Calculated properties

the gadolinium scandium nitride Gd₄ScN₅ (space group R3̄m) was studied in r2SCAN, where its bulk elastic modulus equals 166 GPa.
Within r2SCAN, PdSeO₄ (space group C2/c) is found to have a bulk elastic modulus of 21 GPa.
Within r2SCAN, NaLuMo2O8 (space group I-4) is found to have a bulk elastic modulus of 91 GPa.
intermetallic WOs₄ (space group P2₁/m) was studied in r2SCAN, where its bulk elastic modulus equals 403 GPa.
the silver strontium copper oxide AgSr₂CuO₄ (space group P4/mmm) was studied in r2SCAN, where its bulk elastic modulus equals 112 GPa.
Within PBE, the sodium molybdenum rhenium oxide NaMoReO₆ (space group P4/nmm) is found to have a bulk elastic modulus of 215 GPa.
L1₁-ordered PtCu was studied in PBE, where its bulk elastic modulus equals 198 GPa.
intermetallic Pt₂Ag₂Au₅In₃ (space group P4/mmm) was studied in r2SCAN, where its bulk elastic modulus equals 133 GPa.
the cesium potassium tin fluoride CsKSn₂F₆ (space group Fm3̄m) was studied in r2SCAN, where its bulk elastic modulus equals 47 GPa.
MnB₄O₅N₂ (space group Imm2) was studied in r2SCAN, where its bulk elastic modulus equals 284 GPa.
Within r2SCAN, the yttrium magnesium boride YMgB₈ (space group Cmmm) is found to have a bulk elastic modulus of 164 GPa.
Within r2SCAN, intermetallic NiOs₂Ir₂ (space group I4/mmm) (ISPIN = 1) is found to have a bulk elastic modulus of 353 GPa.
Within r2SCAN, the gadolinium cobalt germanide GdCoGe₃ (space group I4mm) is found to have a bulk elastic modulus of 108 GPa.
Nowotny–Juza LiZnAs was studied in r2SCAN, where its bulk elastic modulus equals 61 GPa.
the barium silver gold telluride BaAgAuTe₂ (space group Pnma) was studied in r²SCAN+rVV10, where its bulk elastic modulus equals 44 GPa.
Nb₂RhB₂H (space group P4/mbm) was studied in r2SCAN, where its bulk elastic modulus equals 272 GPa.